Computed values

| Formula | Space group | Method | Computed band gap [eV] |
|---|---|---|---|
| MoLuO4I | C2/m | B3LYP | 2.0 |